First-principles data

Bi2STe2 (R3m) (under an applied pressure of 4.5 GPa) was studied in PBE+D3(BJ), where its volumetric strain equals -8.054 %.